Computed values

At the r2SCAN level, CaMgAgEu (F4̄3m) (remark: not the ground state) shows an incompressibility of 30 GPa.
According to LDA, Ca3Ga2O6 (I4/mmm) (at 9 GPa) has a mean atomic volume of 11 Å^3/atom.